First-principles data

Calculations on Rb$_{2}$PbIBr$_{6}$ (P$\bar{1}$) with r²SCAN+rVV10 yield a V/N of 36 Å³ per atom.
Calculations on Cs$_{3}$Au$_{2}$F (Cmcm) with r²SCAN+SOC yield a valence-band spin splitting of 0.00 meV, an α (VB spin splitting) of 0.00 eV Å, a SOC-induced conduction-band spin splitting of 0.00 meV and a spin-splitting coefficient α for conduction electrons of 0.00 eV Å.
Calculations on TaPtGe (Pnma) with r2SCAN yield a real relative permittivity (n² − k²) at 633 nm of 5.9 and an imaginary part of the dielectric constant at a wavelength of 633 nm of 18.
Calculations on KSnS$_{3}$ (P$\bar{1}$) with r²SCAN+rVV10 yield a per-atom electron population of the occupied K(3p) states of 6.0, an occupied K 3p band center relative to the valence band maximum of -13.22 eV, a per-atom electron population of the occupied Sn(5s) states of 1.2, an occupied Sn 5s band center relative to the valence band maximum of -8.09 eV, a per-atom electron population of the occupied Sn(5p) states of 2.0 and a per-atom electron population of the occupied S(3p) states of 4.7.
With r²SCAN+rVV10 shifted to the HSE06 gap, we obtain for Cs3Br2F (Cmcm) a lowest photon energy with direct absorption coefficient α$_{dir}$ ≥ 1 μm⁻¹ of 5.49 eV, a computed absorption onset relative to the band gap of 0.42 eV, a lowest photon energy with direct absorption coefficient α$_{dir}$ ≥ 10 μm⁻¹ of 6.55 eV, an absorption coefficient at 589 nm from direct transitions of 0.00 per μm and an ideal PCE at 0.5 μm absorber thickness (direct transitions only) of 0.0 %.
With r²SCAN+U, we obtain for KW3Cl9 (P-31m) a heat of formation of -1.1 eV atom⁻¹.
With r2SCAN, we obtain for TbFe2Ge2 (#139) a worst-axis resistivity scaling figure of merit ρ$_{0}$ × λ of 20.4 ×10⁻¹⁶ Ω m² and a degree of spin polarization of the current of 64 %.
Calculations on UScTc$_{2}$ (P4/mmm) with r2SCAN yield an avg. Bader charge (U) of 0.69 e, an avg. Bader charge (Sc) of 1.48 e and an avg. Bader charge (Tc) of -1.09 e.
Calculations on Ti4WIr (P-3m1) with r2SCAN yield a per-atom electron population of the occupied Ti(3d) states of 2.9, a Ti 3d-band center vs. E$_{F}$ (occupied states) of -1.68 eV, a per-atom electron population of the occupied W(5d) states of 5.2, a W 5d-band center vs. E$_{F}$ (occupied states) of -1.92 eV, a per-atom electron population of the occupied Ir(5d) states of 7.9 and an Ir 5d-band center vs. E$_{F}$ (occupied states) of -3.69 eV.
With r2SCAN, we obtain for Rb$_{2}$LiGdF$_{6}$ (Fm$\bar{3}$m) a net magnetic moment μ of 0.7 μ_B/atom.
With HSE06, we obtain for Y4RuCl4 (#15) a computed bandgap of 1.1 eV.
With r2SCAN, we obtain for NpTiS3 (Pnma) an intraband plasma frequency of 1.35 eV, a square root of the mean-square Fermi velocity of 2.29 ×10⁵ m/s, a product of electrical resistivity ρ and carrier mean free path λ of 66.1 ×10⁻¹⁶ Ω m², a smallest intraband plasma frequency of 0.63 eV, an ω$_{p}$,max of 2.12 eV and a figure of merit ρλ along the optimal transport axis of 26.3 ×10⁻¹⁶ Ω m².
With r2SCAN, we obtain for CuAu3Ge (P21/m) a volume-specific absorption cross-section σ$_{abs}$/V of a small sphere in H₂O (400–700 nm) of 14 μm²/μm³ and a volume-specific absorption cross-section σ$_{abs}$/V of a small sphere in H₂O (700–1350 nm) of 3.5 μm²/μm³.
With r²SCAN+rVV10, we obtain for C8H2Mn2O6 (R-3) a stiffness coefficient c$_{15}$ of 0.4 GPa.
With r²SCAN+rVV10, we obtain for NaScGa$_{2}$I$_{6}$ (R3) a computed bandgap of 1.8 eV.
With r2SCAN, we obtain for TiCuIn (P6$_{3}$/mmc) a heat of formation of -0.2 eV atom⁻¹.